First-principles data

Formula, Space group, System, Theory, Bulk modulus [GPa]
V2BeP, Amm2, no spin, r2SCAN meta-GGA, 198
hexagonal intermetallic PdCuSn, "P6₃/mmc, hexagonal", -, r2SCAN meta-GGA, 129
KGeBr3, P213, -, r2SCAN meta-GGA, 11
L12 Fe₃Ge, -, -, r2SCAN meta-GGA, 170